Computed values

crystal, symmetry, system, method, remark, result
Sn3Si2, Imm2, -, r2SCAN, -, ΔHf 0.2 eV atom⁻¹
tetragonal Fe5Ni, P4/mmm, "uniaxial [001] strain of +3%, laterally clamped", r2SCAN, not the ground state, frequency of the lowest Γ-point optical mode (negative values denote imaginary frequencies) 75.62 1/cm